Computed values

Sn3SO6 (Cmcm, #63) (constrained to the Pb3SO6 lattice) was studied in rev-vdW-DF2, where its mean nearest-neighbour distance equals 1.868 angstrom and its average distance from the Sn site to its first coordination shell equals 2.286 angstrom.